formula	space group	measured	functional	result
intermetallic Zr4Co3Ru	Pmmm, no. 47	-	r²SCAN	ΔHf -0.4 eV/atom
C17H16N2O4	P-1, no. 2	-	HSE	calculated band-gap energy 4.2 eV
CaY2Ga6	P6/mmm	-	r²SCAN	calcium 3d density of states at the Fermi energy per eV per calcium atom 0.37; yttrium 4d density of states at the Fermi energy per eV per yttrium atom 0.72; gallium 4s density of states at the Fermi energy per eV per gallium atom 0.019; gallium 4p density of states at the Fermi energy per eV per gallium atom 0.22
Ag2Rb2GeSe4	Fddd, no. 70	Ag2Rb2GeSe4 (orthorhombic): band gap = 1.83 eV	HSE	calculated direct gap Eg^dir 2.23 eV; calculated Eg (with SOC) 2.18 eV
thallium actinium neptunium oxide (Tl4AcNp3O12)	C2/m, no. 12	-	r2SCAN+U	distance to the convex hull 36 meV per atom; mass per unit volume 9.51 g/cm^3
TaAlSi	Fdd2	-	r²SCAN	Al quadrupolar coupling constant CQ (absolute value) 8.89 MHz; Al NQR frequency ν_NQR (highest line) 2.67 MHz; Vzz at the Si nucleus -3.43 ×10²¹ V/m²; EFG asymmetry (Si) 0.14
pyrochlore Ti2Lu2O7	Fd-3m, no. 227	-	GW (G0W0@r2SCAN)	calculated direct gap Eg^dir 4.62 eV; QP renormalization factor Z_VBM 0.75; quasi-particle pole strength at the conduction band bottom 0.75; calculated Eg (with SOC) 4.53 eV; calculated minimum direct band gap with spin-orbit coupling 4.60 eV
FeBa2SbSe5	Pnma, no. 62	-	r2SCAN+rVV10	hydrostatic pressure coefficient of the energy gap -94.0 meV/GPa; calculated V(dE_g/dV) 2.87 eV; calculated V(∂Eg^dir/∂V) 2.13 eV; d ln M/d ln V 0.15; bulk modulus 30.5 GPa
MoIr5Al4	P4/mmm	-	r²SCAN	incompressibility 268 GPa
strontium palladium bismuth antimonide (Sr2Pd6BiSb)	C2/m, no. 12	-	r²SCAN	imaginary part of the interband dielectric function at 0.5 eV 32; imaginary part of the interband dielectric function at 0.75 eV 19; imaginary part of the interband dielectric function at 1 eV 19; imaginary part of the interband dielectric function at 1.25 eV 24; imaginary part of the interband dielectric function at 1.5 eV 22; imaginary part of the interband dielectric function at 2 eV 16
sodium manganese neptunium selenide (Na3MnNp2Se6)	C2/m, no. 12	-	r2SCAN+rVV10	Vzz at the Mn nucleus 0.44 ×10²¹ V/m²; EFG asymmetry (Mn) 0.25; Mn quadrupolar coupling constant CQ (absolute value) 3.54 MHz; Mn NQR frequency ν_NQR (highest line) 1.05 MHz
intermetallic Ca4SnBi2	C2/m, no. 12	-	r2SCAN+rVV10	real part of the dielectric function at 633 nm 12; Im(ε) at 633 nm 7.4
La2Pd3Al4Sn	P-4m2	-	r²SCAN	DOS(EF) (with SOC) 0.59 per eV per atom
intermetallic Sr2MgNiIn6	P-3m1, no. 164	-	r²SCAN	shear modulus G 21.1 GPa; E-modulus 54.9 GPa; transverse contraction ratio 0.30; mass per unit volume 5.97 g/cm^3; bulk modulus 44.7 GPa; A^U 0.64
rubidium manganese fluoride (Rb3MnF7)	P4/mbm, no. 127	-	r2SCAN+U	calculated direct gap Eg^dir 2.69 eV
Hf3Zr7Ga3Sb3	P-62m	-	r²SCAN	calculated Eg (with SOC) 0.00 eV